Calculated properties

formula & case & method & remark & bond dissociation energy at 0 K [eV] \\
\hline
unimolecular decomposition of BrF₂(g) to BrF(g) and F(g) & - & CCSD(T)//ωB97X-D3(BJ) & not checked against measurements & 1.16 \\
gas-phase dissociation Rh(EtCp)(C2H4) → Rh(C2H4) + EtCp & - & PBE0-D3(BJ)//ωB97X-D3(BJ) & not checked against measurements & 3.16 \\
unimolecular decomposition of LuF₃(g) to LuF₂(g) and F(g) & - & B2GP-PLYP-D3(BJ)//ωB97X-D3(BJ) & not checked against measurements & 6.41 \\
the gas-phase dissociation GeF(OH)3 → GeF(OH)2 + OH & - & PBE0-D3(BJ)//ωB97X-D3(BJ) & not checked against measurements & 4.26 \\
gas-phase dissociation LaMe2(OH) → LaMe2 + OH & - & PBE0-D3(BJ)//ωB97X-D3(BJ) & not checked against measurements & 5.12 \\
gas-phase dissociation SnMe3I → SnMe2I + CH3 & - & CCSD(T)//ωB97X-D3(BJ) & not checked against measurements & 2.92 \\
unimolecular decomposition of C₅F₁₂(g) to CF₃CFCF₂CF₂CF₃(g) and F(g) & parent molecule: perfluoropentane & r2SCAN-D4//ωB97X-D3(BJ) & not checked against measurements & 4.74 \\
gas-phase dissociation Ti(NMe2)(OH) → Ti(OH) + NMe2 & - & ωB97M-V//ωB97X-D3(BJ) & not checked against measurements; unsure, as CCSD(T) disagrees; a ground state's spin is unsure & 3.54 \\
gas-phase dissociation AsMe2(NCO) → AsMe(NCO) + CH3 & - & B2GP-PLYP-D3(BJ)//ωB97X-D3(BJ) & not checked against measurements & 2.65 \\
unimolecular decomposition of ZrF₃(OH)(g) to ZrF₂(OH)(g) and F(g) & - & CCSD(T)//ωB97X-D3(BJ) & not checked against measurements & 6.74 \\
unimolecular decomposition of CHFI₂(g) to CFI₂(g) and H(g) & - & ωB97M-V//ωB97X-D3(BJ) & not checked against measurements & 4.03 \\
the gas-phase dissociation [GaF3]2 → GaF3 + GaF3 & - & r2SCAN-D4//ωB97X-D3(BJ) & not checked against measurements & 1.83 \\